DFT results

| formula | space group | case | method | remark | surface energy [J/m2] | experiment |
|---|---|---|---|---|---|---|
| CoNiCu2 | R3m | (11-20) surface, 7.4 Å film | LDA | doubtful: it includes the strain energy of another functional's geometry | 2.98 | - |
| Ag4CuZn5 | P4/mmm | (110) surface, 8.3 Å film | PBEsol | - | 1.14 | - |
| β-plumbic oxide | No. 136 | (100)-oriented surface, 12.5 Å thick film | MS2 | doubtful: it includes the strain energy of another functional's geometry | 0.94 | - |
| AuMoV2 | No. 123 | (110)-oriented surface, 11.0 Å thick film | PBEsol | - | 2.26 | - |
| Al2Ru3Ti | No. 65 | (010)-oriented surface, 19.0 Å thick film | PBEsol | - | 2.45 | - |
| iron diantimonide (FeSb2) | No. 58 | (010)-oriented surface, 12.9 Å thick film | PET-OMat-S (machine-learned potential) | - | 0.88 | - |
| ordered K0.5Na0.5CdSb | No. 164 | (11-20)-oriented surface, 9.6 Å thick film | OFR2 | doubtful: it includes the strain energy of another functional's geometry | 0.33 | - |
| PdCs2S2 | No. 36 | (010)-oriented surface, 12.5 Å thick film | PET-MAD-S 1.6 (machine-learned potential) | - | 0.48 | - |
| PbAgSeF | No. 129 | (100)-oriented surface, 6.1 Å thick film | r²SCAN | - | 0.53 | - |
| MoPd2 | R-3m | (0001) surface, 13.4 Å film | BLYP | doubtful: it includes the strain energy of another functional's geometry | 0.64 | - |
| CuAg | No. 11 | (001)-oriented surface, 12.0 Å thick film | GAM | doubtful: it includes the strain energy of another functional's geometry | 0.95 | - |
| IrGe | No. 62 | (110)-oriented surface, 6.0 Å thick film | HSE06 | doubtful: it includes the strain energy of another functional's geometry | 1.85 | - |
| zincblende zinc telluride | - | (110)-oriented surface, 8.6 Å thick film | optB86b-vdW | doubtful: it includes the strain energy of another functional's geometry | 0.41 | surface energy 0.56 J/m² ((110) face, fracture energy, fracture experiments) |
| GaPd2Y | No. 62 | (110)-oriented surface, 7.6 Å thick film | PBEsol | - | 1.40 | - |
| ordered CdSe0.6Te0.4 | No. 160 | (010)-oriented surface, 8.8 Å thick film | r²SCAN+SOC | doubtful: it includes the strain energy of another functional's geometry | 0.28 | - |
| Cd2OSe | Cmc21 | (110) surface, 10.8 Å film | PET-OMat-S (machine-learned potential) | doubtful: the cells may differ in a second way, such as a distortion that only some of them made, so their differences needn't come from the stated change | 0.32 | - |
| LaRuIrP2 | P4/nmm | (100) surface, 4.2 Å film | r²SCAN | - | 1.46 | - |
| Mg2Ga2Al3 | C2/m | (100) surface, 4.7 Å film | PBEsol | - | 0.88 | - |
| AlPtMg2 | No. 194 | (0001)-oriented surface, 12.9 Å thick film | HSE12 | doubtful: it includes the strain energy of another functional's geometry | 0.86 | - |
| alpha-cristobalite aluminum orthophosphate | - | (110)-oriented surface, 5.1 Å thick film | PET-OMAD-S (machine-learned potential) | - | 0.55 | - |
| Ni7Co2Fe3 | No. 5 | (001)-oriented surface, 12.1 Å thick film | MEAM (force field) | - | 1.92 | - |
| ordered In0.4Ga0.4Al0.2As | No. 119 | (100)-oriented surface, 8.2 Å thick film | HSE06 | - | 0.62 | - |
| Si2CGe | Fmm2 | (100) surface, 5.2 Å film | PET-OMat-S (machine-learned potential) | - | 1.10 | - |
| Ni | R-3m | (10-11) surface, 10.5 Å film | PBEsol | - | 2.41 | Ni (fcc, Fm-3m): mean surface energy 1.8 J/m² |